## Pm-3m YZn(100) on P-31m InSiTe3(0001)
r²SCAN+rVV10 with HSE06 band edges results
remark: this method failed a lab check: a barrier's change between two metals on one substrate
Φ_Bn: 0.13 eV
Φ_Bp: 0.74 eV

## LiPb(10-11) (R-3m)/YInO3(10-10) (P63cm) contact
r²SCAN+rVV10 with HSE06 band edges results
remark: this method failed a lab check: a barrier's change between two metals on one substrate
Φ_Bn: 0.16 eV
Φ_Bp: 3.41 eV

## YPb3 on SiGe(001)
r²SCAN with HSE06 band edges results
remark: this method failed its lab check
Φ_Bn: 0.33 eV
Φ_Bp: 0.71 eV

## Co2AlSi2(01-11) (P-3m1)/Ba2In2O5(100) (Ima2) contact
r²SCAN+rVV10 with HSE06 band edges results
remark: this method failed a lab check: a barrier's change between two metals on one substrate
Φ_Bn: 0.29 eV
Φ_Bp: 1.89 eV

## Co(0001) on SnO2(100) (rutile structure)
r²SCAN+rVV10 with HSE06 band edges results
remark: the interface didn't stay intact
Φ_Bn: -0.28 eV

## LaSe/3C-SiC(100)
r²SCAN with HSE06 band edges results
remark: this method failed its lab check
Φ_Bn: 0.91 eV
Φ_Bp: 1.31 eV

## TiN(001) on CaZrO3(001) (orthorhombic perovskite structure)
r²SCAN+rVV10 with HSE06 band edges results
Φ_Bn: 1.15 eV

## Nb3Sn(100) (Pm-3n)/Al2O3(11-23) (R-3c) contact
r²SCAN+rVV10 with HSE06 band edges results
remark: this method failed a lab check: a barrier's change between two metals on one substrate
Φ_Bn: 3.66 eV
Φ_Bp: 4.54 eV

## NbSi2/CdTe(001)
r²SCAN with HSE06 band edges results
remark: this method failed a lab check: a barrier's change between two contacts on one III–V crystal; this method failed a lab check: a barrier's change between two nitrides or other such compounds on Si or Ge
Φ_Bn: 0.52 eV
Φ_Bp: 0.72 eV

## Ti2Cu3/c-BN(110)
r²SCAN with HSE06 band edges results
remark: this method failed its lab check
Φ_Bn: 3.25 eV
Φ_Bp: 2.53 eV

## Mo(110)/MgSiN2(010) stack
r²SCAN+rVV10 with HSE06 band edges results
Φ_Bn: 2.75 eV

## In/In2AsP(110)
r²SCAN with HSE06 band edges results
remark: this method failed a lab check: a barrier's change between two contacts on one III–V crystal; this method failed a lab check: a barrier's change between two nitrides or other such compounds on Si or Ge
Φ_Bn: 0.10 eV
Φ_Bp: 0.65 eV